Calculations on the reaction [C4H9S]* + ZrCl4 → Cl* + [C4H9S]ZrCl3 at a full inhibitor layer of butanethiol (bound by BuSH + OH* → C4H9S* + H2O; 3.3 per nm²), less one molecule per cell, on a-HfO2 (6.7 OH/nm²) (1.19 nm² cell) with ωB97M-V//r2SCAN+rVV10 (remark: not checked against measurements; from a constrained structure, not a true saddle; one patch of a glass that a learned potential made) yield a transition-state energy (relative to the separated reactants) of -1.30 eV and an activation barrier (from the adsorbed state) of 0.53 eV. Calculations on the reaction O-H* + Ta(NtBu)(NMe2)3 → O-Ta(NHtBu)(NMe2)3* (Ta(NtBu)(NMe2)3 = (tert-butylimido)tris(dimethylamido)tantalum) at a full inhibitor layer of (dimethylamino)trimethylsilane (bound by SiMe3(NMe2) + H* → SiC3H9* + C2H7N; 2.8 per nm²) on a-SiO2 (4.1 OH/nm²) (1.45 nm² cell, gas at 10 Pa) with transition-state theory on ωB97M-V//r2SCAN+rVV10 (remark: not checked against measurements; one patch of a glass that a learned potential made; the product can fall back, so it assumes a further step that takes 1 s; the slab has a lower form; with estimated vibrations) yield a log10 of the net rate per site in s⁻¹, ignoring competing reactions (150 °C) of -27.0, a log10 of the net rate per site in s⁻¹, ignoring competing reactions (250 °C) of -25.2 and a log10 of the net rate per site in s⁻¹, ignoring competing reactions (350 °C) of -23.9. With transition-state theory on r2SCAN+rVV10, we obtain for the reaction O-[C6H11]* + Ru(EtCp)2 → O-Ru(EtCp)* + [C6H11]EtCp (Ru(EtCp)2 = bis(ethylcyclopentadienyl)ruthenium) at a full inhibitor layer of 3-hexyne (bound by hexyne + H* → C6H11*; 3.1 per nm²), less one molecule per cell, on O-terminated TiN(111) with 1 ML O on the sites of the next N layer and H on 1/3 of the O atoms (1.62 nm² cell, gas at 10 Pa) (remark: not checked against measurements; a surface atom is drawn up, over an unknown barrier; from a constrained structure, not a true saddle; other bonds change too; the final products' energy is unknown; with estimated vibrations) a log10 of the net rate per site in s⁻¹, ignoring competing reactions (150 °C) of -58.9, a log10 of the net rate per site in s⁻¹, ignoring competing reactions (250 °C) of -47.8 and a log10 of the net rate per site in s⁻¹, ignoring competing reactions (350 °C) of -40.3.